Computed values

Task: estimate the RPBE//rev-vdW-DF2 result for the reaction Cu(hfac)(vtms)(g) + 1/2 N2H4(g) → Cu(s) + Hhfac(g) + vtms(g) + 1/2 NHNH(g) (Hhfac: hexafluoroacetylacetone (enol), hfac: hexafluoroacetylacetonate, vtms: vinyltrimethylsilane, SiC5H12) (remark: this method missed its lab check, putting depositions too far uphill).
Answer: electronic reaction energy 0.51 eV, reaction free energy with each gas at 1 bar (200 °C) -0.46 eV, reaction free energy with each gas at 1 bar (300 °C) -0.64 eV and reaction free energy with each gas at 1 bar (400 °C) -0.81 eV

Q: What does r²SCAN+rVV10//rev-vdW-DF2 give for the reaction Ru(acac)3(g) + 45/16 Al(CH3)3(g) → Ru(s) + 45/16 Al(acac)(CH3)2(g) + 3/8 CHCCHCO(g) + 9/4 CH4(g) (acac: acetylacetonate) (remark: this method missed its lab check, putting depositions too far uphill)?
A: The electronic reaction energy is -6.38 eV, the reaction free energy with each gas at 1 bar (200 °C) is -7.16 eV, the reaction free energy with each gas at 1 bar (300 °C) is -7.31 eV and the reaction free energy with each gas at 1 bar (400 °C) is -7.47 eV.